Calculated properties

## rhombohedral Ni₅GeO₈ (space group R3̄m)
r2SCAN+U results
net moment: 0.00 μB/atom